Computed values

Compound, System, Functional, Remark, "Formation energy relative to CH4(g), H2O(g) and H2(g) [eV]", Change in E_ads with respect to the pristine surface (positive = less strongly bound) [eV]
CH3CH2O adsorbed on Mo(110) precovered with 3.6 PF3 per nm², 1.12 nm² cell, rev-vdW-DF2, this method missed its lab check on clean surfaces, -0.29, -0.13